Crystal  Symmetry  Case  Method  Remark  Result
ordered Sc0.125Al0.875N  No. 8  Au-on-Al substitution (Au_Al), an ordered alloy, on the 2a site with 4 N neighbours at a mean 1.91 Å  r2SCAN with HSE06 band edges  -  ZPL of the conduction-band-to-defect transition (initial charge state -1) 2.68 eV; d_FC (electron capture, initial charge state -1) 0.52 eV; average phonon energy for electron capture in charge state -1 78 meV; S (Huang–Rhys, lower bound) for e⁻ capture at q = -1 6.6; classical barrier for electron capture by multiphonon emission at a center of charge -1 2.27 eV; emission linewidth at 300 K for electron capture by the -1 charge state 0.50 eV
inward diffusion of N at the Al-terminated γ-TiAl(110) surface  -  indices of the four-atom cell, the most weakly bound atom of an adsorbed layer of 4.4 N atoms/nm² (3 per cell), with the others left on the surface, from its most stable site on the surface to that up to 2.15 Å deep  rev-vdW-DF2  not checked against measurements; the shallow and deep sites lie at nearly one depth  overall electronic energy barrier (w/o ZPVE) 0.66 eV; ZPE correction to E_a -0.04 eV; pre-exponential factor k_0 of the rate coefficient at 300 °C 9.6e+12 s⁻¹
amorphous Ru60Ta15C25  -  melt-quenched, atoms at rest  LDA + Kubo-Greenwood on PBEsol geometries  the same calculation in r2SCAN missed its lab check on glasses; some light atoms bonded to each other; a learned potential made the glass  ρ(T → 0) 137 μΩ-cm
adsorbed Si atom on Si-terminated PdSi(001) (MnP structure)  -  ideal cut, lowest-energy termination  PBEsol  the same calculation in r2SCAN missed its lab check on pure metals' adatoms; a lower path may exist; a lower form of the defect may exist; may depend on the cell's size; this ideal face wouldn't be stable in equilibrium  migration energy barrier in the [010] direction 1.19 eV; migration energy barrier E_m along [010] with respect to the path's lowest metastable configuration 0.60 eV; energy of the saddle point for diffusion in the [010] direction with respect to the unreconstructed defect 0.98 eV; migration barrier across [010] 1.41 eV; migration energy barrier E_m across [010] with respect to the path's lowest metastable configuration 1.39 eV; transition-state energy relative to the unreconstructed defect for migration perpendicular to [010] 1.19 eV